DFT results

Hf (space group P6<sub>3</sub>/mmc), one nitrogen atom captured by a single vacancy, N coordinated by 5 Hf; r²SCAN; minimum N-Hf distance: 2.16 Å; d(N–nearest occupied ideal Hf site): 2.14 Å; d(N–nearest vacant Hf site): 2.3 Å